trigonal Hf4S3Se4Te (space group P3m1, trigonal); optB88-vdW; density of states within about 0.4 eV of the Fermi energy 0.201 states/eV per atom
hexagonal LaZnSi (space group P63/mmc, hexagonal); HSE06; density of states within about 0.4 eV of the Fermi energy 0.482 states/eV per atom
monoclinic ordered Ge0.5Si6.5C (space group Cm, monoclinic), neutral point defect V_Si (site 8 of 10), simulation box of 32 atoms; HSE06; density of states within about 0.4 eV of the Fermi energy 0.102 states/eV per atom
cubic InGa2 (space group Fd-3m, cubic); optB88-vdW (remark: doubtful); density of states within about 0.4 eV of the Fermi energy 0.469 states/eV per atom
orthorhombic SnZnCrSe4 (space group Imma, orthorhombic), point defect In_Sn, sublattice concentration 1/4; HSE06 (remark: doubtful: the cells may be in different spin or electronic states, so their differences needn't come from the stated change); density of states within about 0.4 eV of the Fermi energy 0.220 states/eV per atom; spin polarization around the Fermi energy 37.99 %; total spin magnetic moment of the cell 11.52 μB; maximum atom-resolved spin moment 3.247 μB
trigonal AgCu4Al3 (space group P3m1, trigonal); r2SCAN; density of states within about 0.4 eV of the Fermi energy 0.275 states/eV per atom
hexagonal ZrRh3Ge2 (space group P63/mmc, hexagonal), neutral point defect V_Rh (11-fold site), simulation box of 36 atoms; r2SCAN; density of states within about 0.4 eV of the Fermi energy 0.404 states/eV per atom
monoclinic Hf2Ta3Si4 (space group P21/c, monoclinic); r2SCAN; density of states within about 0.4 eV of the Fermi energy 0.327 states/eV per atom
monoclinic Y5Ga3 (space group C2/m, monoclinic), neutral point defect V_Y (site 4 of 4), simulation box of 32 atoms; BEEF-vdW; density of states within about 0.4 eV of the Fermi energy 1.050 states/eV per atom
HfTi4Al2C3 (space group R-3m); r2SCAN; density of states within about 0.4 eV of the Fermi energy 0.314 states/eV per atom
permingeatite (Cu3SbSe4), point defect Ga_Sb, sublattice concentration 1/4; r2SCAN; density of states within about 0.4 eV of the Fermi energy 0.392 states/eV per atom
rhombohedral La4Zn2In (space group R-3m, rhombohedral), neutral point defect La_Zn, simulation box of 28 atoms; PBEsol; density of states within about 0.4 eV of the Fermi energy 1.052 states/eV per atom
Mn2Fe3Ni7 (space group F222), Pt substituting for Ni (site 3 of 5), 14.3% Pt; LDA; density of states within about 0.4 eV of the Fermi energy 1.300 states/eV per atom; spin polarization around the Fermi energy -19.35 %; total spin magnetic moment of the cell 18.16 μB; maximum atom-resolved spin moment 2.948 μB
Cr3Si-type Mo3Pt, point defect Ga_Pt, sublattice concentration 1/8; r2SCAN+SOC; density of states within about 0.4 eV of the Fermi energy 0.903 states/eV per atom
tetragonal Co5Cu2Al7 (space group P4/mmm, tetragonal), point defect Ir_Co (site 2 of 3), dopant: Ir, 20%; HSEsol (remark: doubtful: the cells may be in different spin or electronic states, so their differences needn't come from the stated change); density of states within about 0.4 eV of the Fermi energy 0.208 states/eV per atom
W3RhB3 (space group Cmcm), neutral W-on-Rh antisite, 42-atom cell; LDA; density of states within about 0.4 eV of the Fermi energy 0.397 states/eV per atom